At the DFT (PBE) level, TaNbRu6 [P4/mmm] (-1.6% biaxial strain in the (001) plane) shows a DOS within ~0.2 eV of EF of 1.092 states/eV per atom.
According to DFT (PBE), a 2D sheet of ReSeTe has a mean NN distance of 2.588 Å, a vertical height h between the lowest and highest atoms of 3.200 Å, a unit-cell parameter a of 3.574 Å and an average nearest-neighbor distance at the 6-coordinate Re site of 2.613 Å.
According to DFT (PBE), L10 MnGa has a net magnetization of 1.23 Bohr magnetons per atom.
According to PW91, Li5Cl4Br [I4/mmm] (at 12 GPa) has a volume of 14.1 A^3/atom.